Simulation summary

MACE-MPA-0 (machine-learned potential) predicts that LiLaTi2O6 (P4/mmm) has a shear modulus (Hill average) of 87.00 GPa, a Young's modulus (Hill average) of 226.5 GPa, an elastic constant C11 of 331.5 GPa, an elastic constant C12 of 101.3 GPa, an elastic constant C13 of 133.2 GPa and an elastic constant C33 of 314.6 GPa.
EAM (force field) predicts that Fe4CoNi5 (No. 123) has a shear modulus (Hill average) of 58.10 GPa, a Young's modulus (Hill average) of 154.0 GPa, an elastic constant C11 of 267.2 GPa, an elastic constant C12 of 44.03 GPa, an elastic constant C13 of 129.9 GPa and an elastic constant C33 of 180.1 GPa.